Calculated properties

monoclinic BaBiO$_{3}$ [C2/m]
functional: DFT (r2SCAN)
shortest O–neighbor distance in the first coordination shell: 2.127 Å
longest O bond length in the first coordination shell: 2.303 Å

Li2AlIrO4 [P2/m]
functional: DFT (r2SCAN)
shortest O–neighbor distance in the first coordination shell: 1.883 Å
longest O bond length in the first coordination shell: 2.289 Å

monoclinic Ag$_{2}$CO$_{3}$
functional: DFT (r2SCAN)
shortest O–neighbor distance in the first coordination shell: 1.288 Å
longest O bond length in the first coordination shell: 1.302 Å

TiO$_{2}$(B) [C2/m]
functional: DFT (r2SCAN)
shortest O–neighbor distance in the first coordination shell: 1.764 Å
longest O bond length in the first coordination shell: 2.132 Å

Hf$_{3}$TiO$_{8}$ [C2/m]
functional: DFT (r2SCAN)
shortest O–neighbor distance in the first coordination shell: 1.979 Å
longest O bond length in the first coordination shell: 2.100 Å

CaV2O6 [C2/m]
functional: DFT (r2SCAN)
shortest O–neighbor distance in the first coordination shell: 1.621 Å
longest O bond length in the first coordination shell: 1.986 Å

Al3GaO6 [Pc]
functional: DFT (r2SCAN)
shortest O–neighbor distance in the first coordination shell: 1.848 Å
longest O bond length in the first coordination shell: 2.155 Å

β-C$_{2}$H$_{2}$O$_{4}$, at 4 GPa
functional: r2SCAN+D3(BJ)
remark: doubtful
shortest O–neighbor distance in the first coordination shell: 1.019 Å
relative volume variation: -12.45 %

CaZrHf$_{2}$O$_{7}$ [C2]
functional: hybrid DFT (HSE06)
shortest O–neighbor distance in the first coordination shell: 1.943 Å
longest O bond length in the first coordination shell: 2.352 Å

theta-Al$_{2}$O$_{3}$ [C2/m]
functional: DFT (r2SCAN)
shortest O–neighbor distance in the first coordination shell: 1.754 Å
longest O bond length in the first coordination shell: 1.997 Å

CO$_{2}$ [C2]
functional: DFT (r2SCAN)
shortest O–neighbor distance in the first coordination shell: 1.368 Å
longest O bond length in the first coordination shell: 1.409 Å

Na$_{3}$LiSr$_{2}$O$_{4}$ [Cm]
functional: DFT (r2SCAN)
shortest O–neighbor distance in the first coordination shell: 1.968 Å
longest O bond length in the first coordination shell: 2.643 Å

ScNbO$_{4}$ [Cmc2$_{1}$], +2.4% biaxial strain in the (001) plane, other dimensions held
functional: hybrid DFT (HSE06)
remark: doubtful: two programs disagree under PBEsol
shortest O–neighbor distance in the first coordination shell: 1.780 Å

HgNO$_{2}$ [P2$_{1}$/c]
functional: r2SCAN+D3(BJ)
shortest O–neighbor distance in the first coordination shell: 1.227 Å
longest O bond length in the first coordination shell: 1.269 Å

Rb$_{2}$Li$_{2}$ThO$_{4}$ [C2/m]
functional: DFT (r2SCAN)
shortest O–neighbor distance in the first coordination shell: 1.928 Å
longest O bond length in the first coordination shell: 2.303 Å

TeO$_{2}$ [C2], at 1.5 GPa
functional: DFT (PBEsol)
remark: doubtful
shortest O–neighbor distance in the first coordination shell: 1.919 Å